Calculated properties

compound & case & functional & remark & Sr 3d BE shift vs. pristine crystal [eV] \\
\hline
antiferrodistortive strontium titanate & Y_Ti, charge -1, atom: Sr with 12 O at 2.60 to 2.99 Å, 3.4 Å from the defect & PBEsol ΔSCF on r2SCAN geometries & such values missed their lab check, which had only other elements & 0.12 \\